DFT results

Within r2SCAN+D3(BJ), CdBi<sub>2</sub>S<sub>4</sub> (R-3m, rhombohedral) is found to have an orientationally averaged effective hole mass (harmonic average) of 1.436 m0.
Cd3ZnSe4 (R3m) was studied in DFT-PBEsol, where its orientationally averaged effective hole mass (harmonic average) equals 0.153 m0, its Hill shear modulus equals 17.28 GPa, its polycrystalline Young's modulus (Hill) equals 46.86 GPa, its elastic stiffness constant C<sub>11</sub> equals 79.95 GPa and its elastic stiffness constant C<sub>12</sub> equals 40.88 GPa.
Within DFT-PBEsol, scheelite-type SrWO<sub>4</sub> (+1.5% shear strain between [001] and [100]) (remark: doubtful) is found to have an orientationally averaged effective hole mass (harmonic average) of 2.404 m0.
C12H8AuN5O3 (C2) was studied in r2SCAN+D3(BJ) (remark: doubtful), where its orientationally averaged effective hole mass (harmonic average) equals 2.171 m0.
Within rSCAN, Bi2Sb4O8BrCl (I4/mmm) is found to have an orientationally averaged effective hole mass (harmonic average) of 0.775 m0.
Within revTPSS, C<sub>8</sub>H<sub>18</sub>N<sub>2</sub>Te<sub>4</sub> (C2/m, monoclinic) (at 2 GPa) is found to have an orientationally averaged effective hole mass (harmonic average) of 2.109 m0.
Within optB86b-vdW, Pb<sub>3</sub>MgS<sub>4</sub> (P4/mmm, tetragonal) is found to have an orientationally averaged effective hole mass (harmonic average) of 0.133 m0.
YOI (R-3m, rhombohedral) was studied in MS-B86bl, where its orientationally averaged effective hole mass (harmonic average) equals 0.704 m0.
Sr<sub>2</sub>IrH<sub>5</sub> (I4mm, tetragonal) was studied in DFT (LDA), where its orientationally averaged effective hole mass (harmonic average) equals 1.100 m0, its Hill shear modulus equals 31.22 GPa, its polycrystalline Young's modulus (Hill) equals 78.09 GPa, its elastic stiffness constant C<sub>11</sub> equals 85.08 GPa and its elastic stiffness constant C<sub>12</sub> equals 40.33 GPa.
Within DFT-PBEsol, ScNi2TaO6 (R3) (remark: doubtful) is found to have an orientationally averaged effective hole mass (harmonic average) of 3.402 m0.
Within DFT-r2SCAN, GeSiCSn (I2<sub>1</sub>2<sub>1</sub>2<sub>1</sub>, orthorhombic) (-1% uniaxial strain along [010]) is found to have an orientationally averaged effective hole mass (harmonic average) of 0.218 m0, a strain energy per atom of 0.878 meV atom⁻¹ and a uniaxial stress (tension positive) of -1.496 GPa.
Within DFT (LDA), LiH3NBr (P21) (on the lattice of LiH3NI) is found to have an orientationally averaged effective hole mass (harmonic average) of 1.916 m0.